DFT (r2SCAN) predicts that tetragonal YPt3P (P4mm) ((001) plane strained biaxially by -2%) has a mean atomic volume of 16.9 A^3/atom. LDA+SOC gives hexagonal YPd2Cd (P6_3/mmc) (pressure: 9 GPa) an electronic DOS in a window of about ±0.2 eV centered on the Fermi energy of 0.477 states/eV per atom.